ferroelectric orthorhombic hafnium oxide, complex of Si substituting for Hf and Sc substituting for Hf, charge 0, spin 1/2, about C1 symmetry, nucleus: Si with 6 O at 1.77 to 1.87 Å, part of the defect, 1.77 Å from the atom with the most spin by HSE (remark: a lower, rearranged state exists; the electron may be partly the host's own; the isotropic part lacks core polarization) → Si-29 contact hyperfine constant 33.1 MHz, anisotropic ²⁹Si hyperfine constant b (A∥ = a + 2b) -0.64 MHz